DFT results

Calculations on amorphous As35Te53S12 with r²SCAN+rVV10 (remark: a learned potential made the glass) yield a density of 5.071 g/cm³, a Young's modulus of 18.2 GPa, a mean coordination of 2.41, a mean bond length of 2.605 Å and a formation energy of 0.0852 eV/atom.

Calculations on melt-quenched amorphous P25Si18W57 with DFT-r2SCAN (remark: a learned potential made the glass) yield a density of 12.91 g/cm³, a mean coordination of 10.4, a mean bond length of 2.726 Å and a formation energy of 0.0481 eV/atom.

Calculations on melt-quenched amorphous Ge47Se38Te15 with r²SCAN+rVV10 (remark: a learned potential made the glass) yield a density of 4.900 g/cm³, a Young's modulus of 26.1 GPa, a mean coordination of 2.91, a mean bond length of 2.527 Å and a formation energy of -0.0795 eV/atom.

With r²SCAN+rVV10, we obtain for melt-quenched amorphous Si0.5Ca0.32Mg0.18OxNy (N/(N+O) = 0.47) (remark: a learned potential made the glass) a density of 2.921 g/cm³, a Young's modulus of 115 GPa, a mean coordination of the cations of 4.70, a mean bond length of 2.053 Å and a formation energy of -2.24 eV/atom.

Calculations on melt-quenched amorphous Sn0.68In0.19Hf0.13O1.905 with r²SCAN+rVV10 (remark: a learned potential made the glass) yield a density of 7.073 g/cm³, a Young's modulus of 133 GPa, a mean coordination of the cations of 6.00, a mean bond length of 2.100 Å and a formation energy of -2.02 eV/atom.

Calculations on a-Co0.4Fe0.4Nb0.2 with DFT-r2SCAN (remark: a learned potential made the glass) yield a density of 8.415 g/cm³, a mean coordination of 12.7, a mean bond length of 2.640 Å and a formation energy of 0.0846 eV/atom.

With DFT-r2SCAN, we obtain for amorphous Fe39B25Co21Y15 (remark: a learned potential made the glass) a density of 6.502 g/cm³, a mean coordination of 11.4, a mean bond length of 2.574 Å and a formation energy of -0.0518 eV/atom.

Calculations on amorphous Hf58Y36Al6 oxide with r²SCAN+rVV10 (remark: a learned potential made the glass) yield a density of 7.704 g/cm³, a Young's modulus of 131 GPa, a mean coordination of the cations of 6.36, a mean bond length of 2.170 Å and a formation energy of -3.77 eV/atom.

Calculations on melt-quenched amorphous Al0.91Mg0.09OxNy (N/(N+O) = 0.16) with r²SCAN+rVV10 (remark: a learned potential made the glass) yield a density of 3.039 g/cm³, a Young's modulus of 158 GPa, a mean coordination of the cations of 4.38, a mean bond length of 1.838 Å and a formation energy of -2.85 eV/atom.

With DFT-r2SCAN, we obtain for a-Co58Ta17W14Zr11 (remark: a learned potential made the glass) a density of 12.00 g/cm³, a mean coordination of 12.3, a mean bond length of 2.702 Å and a formation energy of 0.0819 eV/atom.

With r²SCAN+rVV10, we obtain for amorphous As26S74 (remark: a learned potential made the glass) a density of 2.709 g/cm³, a Young's modulus of 13.1 GPa, a mean coordination of 2.26, a mean bond length of 2.216 Å and a formation energy of -0.00166 eV/atom.

Calculations on melt-quenched amorphous Si0.76Sr0.24O1.76 with r²SCAN+rVV10 (remark: a learned potential made the glass) yield a density of 2.911 g/cm³, a Young's modulus of 60.3 GPa, a mean coordination of the cations of 4.57, a mean bond length of 1.943 Å and a formation energy of -3.08 eV/atom.

Calculations on amorphous As17Se83 with r²SCAN+rVV10 (remark: a learned potential made the glass) yield a density of 4.292 g/cm³, a Young's modulus of 12.6 GPa, a mean coordination of 2.17, a mean bond length of 2.388 Å and a formation energy of 0.0413 eV/atom.

Calculations on melt-quenched amorphous Si0.83Li0.17O1.745 with r²SCAN+rVV10 (remark: a learned potential made the glass) yield a density of 2.272 g/cm³, a Young's modulus of 68.7 GPa, a mean coordination of the cations of 3.96, a mean bond length of 1.682 Å and a formation energy of -2.90 eV/atom.

Calculations on a-Ti53Zr47 with DFT-r2SCAN (remark: a learned potential made the glass) yield a density of 5.625 g/cm³, a mean coordination of 12.1, a mean bond length of 3.043 Å and a formation energy of 0.136 eV/atom.

Calculations on amorphous Sb48In12Te40 with r²SCAN+rVV10 (remark: a learned potential made the glass) yield a density of 6.021 g/cm³, a Young's modulus of 26.5 GPa, a mean coordination of 3.04, a mean bond length of 2.912 Å and a formation energy of -0.0320 eV/atom.

With r²SCAN+rVV10, we obtain for melt-quenched amorphous Hf0.34Y0.27Si0.21Sr0.18O1.685 (remark: a learned potential made the glass) a density of 5.994 g/cm³, a Young's modulus of 92.6 GPa, a mean coordination of the cations of 5.91, a mean bond length of 2.196 Å and a formation energy of -3.56 eV/atom.

With r²SCAN+rVV10, we obtain for melt-quenched amorphous Ge32S16Te52 (remark: a learned potential made the glass) a density of 4.908 g/cm³, a Young's modulus of 22.9 GPa, a mean coordination of 2.65, a mean bond length of 2.556 Å and a formation energy of -0.0201 eV/atom.

With r²SCAN+rVV10, we obtain for melt-quenched amorphous Hf0.43La0.31Al0.26OxNy (N/(N+O) = 0.31) (remark: a learned potential made the glass) a density of 7.195 g/cm³, a Young's modulus of 125 GPa, a mean coordination of the cations of 5.61, a mean bond length of 2.212 Å and a formation energy of -2.96 eV/atom.

With r²SCAN+rVV10, we obtain for melt-quenched amorphous Zn0.72Al0.18Sn0.1O1.19 (remark: a learned potential made the glass) a density of 5.173 g/cm³, a Young's modulus of 99.2 GPa, a mean coordination of the cations of 4.35, a mean bond length of 1.960 Å and a formation energy of -1.91 eV/atom.

With r²SCAN+rVV10, we obtain for melt-quenched amorphous Al0.65Ti0.19La0.16O1.595 (remark: a learned potential made the glass) a density of 3.979 g/cm³, a Young's modulus of 123 GPa, a mean coordination of the cations of 5.16, a mean bond length of 1.998 Å and a formation energy of -3.34 eV/atom.

With r²SCAN+rVV10, we obtain for melt-quenched amorphous In0.56Sn0.2Mg0.19Si0.05O1.53 (remark: a learned potential made the glass) a density of 6.103 g/cm³, a Young's modulus of 124 GPa, a mean coordination of the cations of 5.50, a mean bond length of 2.104 Å and a formation energy of -2.03 eV/atom.

With r²SCAN+rVV10, we obtain for melt-quenched amorphous Hf0.47Al0.43Si0.1OxNy (N/(N+O) = 0.5) (remark: a learned potential made the glass) a density of 6.814 g/cm³, a Young's modulus of 165 GPa, a mean coordination of the cations of 4.92, a mean bond length of 1.991 Å and a formation energy of -2.42 eV/atom.

Calculations on melt-quenched amorphous As29Ge32Se39 with r²SCAN+rVV10 (remark: a learned potential made the glass) yield a density of 4.679 g/cm³, a Young's modulus of 29.3 GPa, a mean coordination of 2.95, a mean bond length of 2.447 Å and a formation energy of -0.0716 eV/atom.